{"compound": "Co1 Mn2 Si1", "space_group": "Pmmm", "system": "Sb-on-Si substitution (SbSi), 1 in 8", "method": "r2SCAN meta-GGA", "remark": "doubtful", "substitution energy [eV]": 2.0}
{"compound": "Pd2Si", "space_group": "P31m", "system": "Ga substituting for Si (site 2 of 2), 1 in 9", "method": "PET-MAD-S 1.6 (machine-learned potential)", "substitution energy [eV]": -0.1}
{"compound": "Cu2CdGeSe2Te2", "space_group": "Fmm2", "system": "Br substituting for Te, 1 in 8", "method": "DFT-LDA", "substitution energy [eV]": -0.4}
{"compound": "Cu2 Ge1 Te4 Zn1", "space_group": "I-4", "system": "Pt-on-Zn substitution (PtZn), 1 in 4", "method": "AM05", "remark": "doubtful: it includes the strain energy of another functional's geometry", "substitution energy [eV]": 0.8}
{"compound": "C1 Mg1 Ti2", "space_group": "R-3m", "system": "Si-on-C substitution (SiC), 1 in 7", "method": "optB88-vdW", "remark": "doubtful: it includes the strain energy of another functional's geometry", "substitution energy [eV]": 2.8}
{"compound": "Al4 La2 Pd3 Pt1", "space_group": "P-4m2", "system": "Ga-on-Al substitution (GaAl) (site 2 of 3), 1 in 16", "method": "HSE06 hybrid DFT", "remark": "doubtful: it includes the strain energy of another functional's geometry", "substitution energy [eV]": 0.1}
{"compound": "Al1 N1 Ti1", "space_group": "I-4m2", "system": "vanadium-on-Ti substitution, 1 in 10", "method": "HSE06 hybrid DFT", "remark": "doubtful: the cell isn't fully relaxed", "substitution energy [eV]": 0.3}
{"compound": "V6RhPt", "space_group": "Pm-3", "system": "Fe substituting for Rh, 1 in 4", "method": "MS0", "remark": "doubtful: it includes the strain energy of another functional's geometry", "substitution energy [eV]": 0.9}
{"compound": "Ge2 P1 S3 Sc6", "space_group": "P-1", "system": "Se-on-S substitution (SeS) (site 1 of 2), 1 in 9", "method": "GAM", "remark": "doubtful: it includes the strain energy of another functional's geometry", "substitution energy [eV]": 0.6}
{"compound": "Mg1 Ni1 O7 P2", "space_group": "C2", "system": "S-on-O substitution (SO) (site 1 of 4), 1 in 21", "method": "WC", "remark": "doubtful: it includes the strain energy of another functional's geometry", "substitution energy [eV]": 3.9}
{"compound": "D019 MoCo3", "system": "Bi-on-Co substitution (BiCo), 1 in 18", "method": "r2SCAN meta-GGA", "remark": "doubtful", "substitution energy [eV]": 3.0}
{"compound": "alpha-PbO2-type germanium oxide", "system": "Au-on-Ge substitution (AuGe), 1 in 16", "method": "PET-OMat-S (machine-learned potential)", "substitution energy [eV]": 6.3}
{"compound": "ordered inverse spinel dimagnesium titanate", "system": "Mn-on-Ti substitution (MnTi), 1 in 4", "method": "DFT (PBEsol)", "substitution energy [eV]": 4.1}
{"compound": "Ag1 Ca1 H6 Rh1", "space_group": "F-43m", "system": "Ir-on-Rh substitution (IrRh), 1 in 4", "method": "HSE06 hybrid DFT", "substitution energy [eV]": -0.3}
{"compound": "C2 N4 Nb5 W1", "space_group": "P3m1", "system": "B-on-N substitution (BN) (site 4 of 4), 1 in 16", "method": "r2SCAN meta-GGA", "substitution energy [eV]": 3.6}
{"compound": "hR24-tungsten triboride", "system": "C-on-B substitution (CB), 1 in 24", "method": "r2SCAN meta-GGA", "substitution energy [eV]": 1.5}
{"compound": "Hf2PdSi2", "space_group": "Immm", "system": "Al substituting for Si, 1 in 16", "method": "BEEF-vdW", "substitution energy [eV]": 0.9}
{"compound": "ordered Si0.5Ge0.375Sn0.125", "space_group": "Cmm2", "system": "Co-on-Si substitution (CoSi) (next to 1 Ge, 2 Si and 1 Sn), 1 in 16", "method": "DFT (PBEsol)", "remark": "doubtful", "substitution energy [eV]": 1.2}
{"compound": "Nb3Te", "space_group": "Pm-3n", "system": "In substituting for Nb, 1 in 24", "method": "SevenNet-l3i5 (machine-learned potential)", "substitution energy [eV]": 1.7}
{"compound": "beta-gallium(II) selenide", "system": "Ge-on-Se substitution (GeSe), 1 in 16", "method": "r²SCAN+rVV10", "substitution energy [eV]": 2.9}
{"compound": "Hf2ZrS4Se2", "space_group": "P3m1", "system": "Br substituting for Se (next to 3 Hf), 1 in 8", "method": "r²SCAN+rVV10", "remark": "doubtful: it includes the strain energy of another functional's geometry", "substitution energy [eV]": -0.1}
{"compound": "antiperovskite Y3SnC", "system": "In-on-Sn substitution (InSn), 1 in 8", "method": "HSE06 hybrid DFT", "remark": "doubtful: it includes the strain energy of another functional's geometry", "substitution energy [eV]": 0.3}
{"compound": "Au2 Rh1 Sc1", "space_group": "I-4m2", "system": "Cu-on-Au substitution (CuAu) (site 2 of 2), 1 in 16", "method": "PET-MAD-S 1.6 (machine-learned potential)", "substitution energy [eV]": 0.5}
{"compound": "L12 TaCo3", "system": "vanadium-on-Ta substitution, 1 in 8", "method": "MACE-MPA-0 (machine-learned potential)", "substitution energy [eV]": 0.5}
{"compound": "PdCu4In", "space_group": "F-43m", "system": "Mg substituting for In, 1 in 4", "method": "r²SCAN+SOC", "substitution energy [eV]": -0.3}
{"compound": "Al3 Fe2 Si1", "space_group": "Fd-3m", "system": "Ge-on-Si substitution (GeSi), 1 in 4", "method": "DFT-LDA", "remark": "doubtful: it includes the strain energy of another functional's geometry", "substitution energy [eV]": 1.0}
{"compound": "Al1 Co2 Si2", "space_group": "P-3m1", "system": "Mg-on-Co substitution (MgCo), 1 in 12", "method": "r2SCAN meta-GGA", "substitution energy [eV]": 2.8}
{"compound": "Mg2CdHgSe4", "space_group": "P3m1", "system": "In substituting for Cd, 1 in 4", "method": "WC", "remark": "doubtful: it includes the strain energy of another functional's geometry", "substitution energy [eV]": 0.7}
{"compound": "Ag1 K2 Sb1", "space_group": "Cmcm", "system": "Cd-on-Ag substitution (CdAg), 1 in 8", "method": "HSE06 hybrid DFT", "remark": "doubtful: it includes the strain energy of another functional's geometry", "substitution energy [eV]": 0.9}
{"compound": "delafossite CuInO2", "space_group": "R-3m", "system": "Nb substituting for In, 1 in 7", "method": "r2SCAN meta-GGA", "substitution energy [eV]": -0.8}
{"compound": "H4 I1 Na1 O2", "space_group": "P-1", "system": "Cl-on-I substitution (ClI), 1 in 6", "method": "DFT (PBEsol)", "substitution energy [eV]": -0.6}
{"compound": "Sc4Ge2O", "space_group": "I4/mmm", "system": "Al substituting for Ge, 1 in 10", "method": "PET-MAD-S 1.6 (machine-learned potential)", "substitution energy [eV]": 1.3}